{"formula": "Mo at the Σ9 (221)[1-10] symmetric tilt grain boundary in fcc Cu", "case": "substituting for Cu, 2.61 solute atoms per nm²", "xc": "LDA + Landauer transport", "remark": "the same calculation in r2SCAN missed its lab check on pure metals' clean boundaries; what a magnetic solute adds depends strongly on the functional; the functionals differ on the solute's moment; may not be converged; its magnetic state is unsure", "specific resistance, ↑ spin channel only [fΩ m²]": 2.01, "specific resistance for spin-down electrons [fΩ m²]": 2.01}
{"formula": "Co solute at the (10-13)[1-210] STGB in hcp Ru", "case": "on Ru sites, solute coverage 1.5 atoms/nm²", "xc": "LDA + Landauer transport", "remark": "the same calculation in r2SCAN missed its lab check on pure metals' clean boundaries; the functionals differ widely on the added resistance; what a magnetic solute adds depends strongly on the functional; the functionals differ on the solute's moment; may not be converged; its magnetic state is unsure", "specific resistance, ↑ spin channel only [fΩ m²]": 0.646, "specific resistance for spin-down electrons [fΩ m²]": 0.646}